Simulation summary

Formula  System  Method  Remark  Result
amorphous InGaZnO₄ generated with a cooling rate of 270 K/ps  H atom (neighbours Zn at 1.69 Å (which has 4 O), In at 1.78 Å (4 O); nearest O at 2.60 and 2.62 Å) at an O vacancy holding one H (charge 0; as H on metal; the missing O was bonded to 2 In, 1 Ga and 1 Zn; nearest metals In at 2.1 Å, Zn at 2.2 Å, In at 2.3 Å, Ga at 3.2 Å and Ga at 3.4 Å)  LAK on r2SCAN geometries  a learned potential made the glass; it may ionize in a larger cell; this form is never the stable one in HSE06  s-orbital spin population in the atom's PAW sphere 0.014 electrons
amorphous InGaO_x (In/Ga = 3/1)  In atom (neighbours O at 2.14, 2.14, 2.16, 2.21, 2.22 and 2.25 Å; nearest metal In at 2.99 Å; 2.77 Å from the defect) at an O vacancy with one H 3.9 Å away (charge 0; as H on metal; the missing O was bonded to 1 In and 2 Ga; the metals nearest to the vacant site are Ga at 1.4 Å, In at 2.2 Å, In at 2.5 Å, In at 2.6 Å and In at 3.6 Å)  DFT (r2SCAN)  a learned potential made the glass; this form is never the stable one in HSE06  s-orbital spin population in the atom's PAW sphere 0.002 electrons; p-electron spin moment of the atom within its PAW sphere 0.002 electrons; d-orbital spin population in the atom's PAW sphere 0.002 electrons
a-In–Ga–Zn–O with cation ratio In:Ga:Zn = 2:3:1  In atom (neighbours O at 2.12, 2.15, 2.17, 2.21 and 2.38 Å; H at 2.08 Å; nearest metal Ga at 2.92 Å; 2.08 Å from the defect) at an O vacancy with one H 3.3 Å away (charge 0; as H on metal; the missing O was bonded to 2 In, 1 Ga and 1 Zn; the metals nearest to the vacant site are In at 1.9 Å, In at 2.0 Å, In at 2.6 Å, In at 2.8 Å and Ga at 3.4 Å)  HSE06 on r2SCAN geometries  a learned potential made the glass; this form is never the stable one in HSE06  s-orbital spin population in the atom's PAW sphere 0.001 electrons; p-electron spin moment of the atom within its PAW sphere 0.000 electrons; d-orbital spin population in the atom's PAW sphere 0.000 electrons
a-In–Ga–Zn–O with cation ratio In:Ga:Zn = 2:1:2  Zn atom (neighbours O at 1.90, 1.92 and 1.95 Å; nearest metal Ga at 2.88 Å; 1.6 Å from the defect) at an O vacancy with one H 3.8 Å away (charge 0; as H on metal; the missing O was bonded to 2 In and 1 Zn; the metals nearest to the vacant site are Zn at 1.6 Å, Ga at 1.8 Å, Zn at 2.2 Å, Zn at 3.1 Å and In at 3.1 Å)  DFT (r2SCAN)  a learned potential made the glass; this form is never the stable one in HSE06  s-orbital spin population in the atom's PAW sphere 0.022 electrons; p-electron spin moment of the atom within its PAW sphere 0.039 electrons; d-orbital spin population in the atom's PAW sphere 0.018 electrons